First-principles data

Within HSEsol, K5AgPb3I12 (P2/m, #10) is found to have an average volume per atom of 45 Å^3/atom.

Within DFT (r2SCAN), Zr2Be16Al (R3m, #160) is found to have an average volume per atom of 10 Å^3/atom.

the (010) Ca7Mn16BeAs16 surface (Pm, #6) was studied in DFT (r2SCAN), where its E_surf equals 0.9 J/m^2.

Within DFT (r2SCAN), PdIn (C2/m, #12) is found to have a total magnetic moment per atom of 0.0 μB per atom.

Within DFT (r2SCAN), B4C (Cm) is found to have a total magnetic moment per atom of 0.0 μB per atom.

AgBe2AlTe4 (Pmn21) was studied in r2SCAN+rVV10, where its shear modulus μ equals 27 GPa and its elastic modulus equals 69 GPa.

Within DFT (r2SCAN), Fe3AlSi2 (P4/mmm, #123) is found to have a ΔH_f of -0.3 eV/atom.

Zn12Sn12As6P17N (P1, #1) was studied in r2SCANh, where its calculated electronic band gap equals 1.1 eV.